intermetallic Ca3Cu7Zn2 [R-3m] / HSE06 / mean density of states in a window of roughly ±0.4 eV centred on E_F: 0.384 states/eV per atom
CsVCl6 [F-43m], (110) surface, 7.1 Å film / HISS (remark: doubtful: it includes the strain energy of another functional's geometry) / surface energy σ: 0.03 J m⁻²
Sn3Ge3Si [Cm], neutral vacancy on the Si sublattice (next to 1 Ge, 1 Si and 2 Sn), 42-site supercell, all Δμ = 0 relative to the elemental phases / r2SCAN (remark: doubtful: a label or description may not fit the structure that was computed) / defect formation enthalpy ΔH_f: 1.88 eV
Al (aluminum), (10-11)-oriented film, ~11 Å thick, outermost Al replaced by In / BEEF-vdW / vacuum work function: 4.14 eV
Ba4As2Se [Fd-3m] / r2SCAN+D3(BJ) (remark: doubtful) / hole conductivity effective mass (directional harmonic mean): 1.700 m_0
intermetallic Rh5In6 [Immm] / r2SCAN / lattice constant a: 4.545 angstrom / lattice constant b: 6.253 angstrom / lattice constant c: 13.63 angstrom
intermetallic Ag9In2Bi [P4/mmm], neutral C interstitial, 24-site supercell, all Δμ = 0 relative to the elemental phases / PET-OMat-S (machine-learned potential) / defect formation enthalpy ΔH_f: 3.73 eV
titanium vanadium tungsten carbide Ti3VWC5 [R3m], B-for-C substitution (site 4 of 5), substituted fraction x = 1/20 / SevenNet-0 (machine-learned potential) / energy of substitution: -0.51 eV